DFT results

compound & system & functional & remark & result \\
\hline
Si(110) terminated by one H atom per outermost Si atom & reaction Si-H* + SiMe3(NMe2) → Si-SiMe3* + HNMe2 (ligand exchange on a hydrogen-ended surface), lateral cell area of 1.25 nm² & HSE06-D3(BJ)//r²SCAN+rVV10 & not checked against measurements & precursor-state adsorption energy before reaction (negative = bound) -0.51 eV; energy change on going from the separated reactants to the separated products 0.13 eV; reaction energy ΔE, separated reactants → adsorbed products (before desorption) -0.22 eV; product desorption energy 0.35 eV \\
hydroxylated α-cristobalite SiO2(101) with 4.9 single silanols per nm² & reaction O-HfI3* + NH3 → O-HfI2(NH2)* + HI (co-reactant's ligand exchange; following O-H* + HfI4 → O-HfI3* + HI; the grafted Hf is bonded to one O and one OH of the surface), lateral cell area of 1.63 nm² & HSE06-D3(BJ)//r²SCAN+rVV10 & not checked against measurements & precursor-state adsorption energy before reaction (negative = bound) -1.20 eV; energy change on going from the separated reactants to the separated products 0.94 eV; energy change from the separated reactants to the separated products, at the energetically preferred site found 0.78 eV; reaction energy ΔE, separated reactants → adsorbed products (before desorption) 0.31 eV; product desorption energy 0.64 eV \\